{"compound": "InAlB2O6", "space_group": "C2/c", "method": "DFT-r2SCAN", "volume [Å³ per atom]": 8}